Simulation summary

r2SCAN+rVV10 predicts that a neutral Bi atom on Si's site in H-covered Si(001)-2×1, strained by −3.0% in its plane (2.22 nm² cell) (remark: this method missed its lab check; a state is metallic, and so sensitive to the k-mesh; the dopant has lost some of that site's bonds) has a segregation energy from the ninth atomic layer to the top atomic layer (negative if favourable) of -0.33 eV. HISS predicts that Mg_Sn in cassiterite (tin dioxide) (spin magnetic moments of 3 and 2 μB in charge states +1 and 0, respectively) (remark: the same atoms are lower as another defect; the spin is unsure; from an extrapolated curve; such barriers missed their lab check, and real ones can be far lower) has a classical barrier to electron trapping by the defect in charge state +1, from configuration-coordinate curves of 0.48 eV.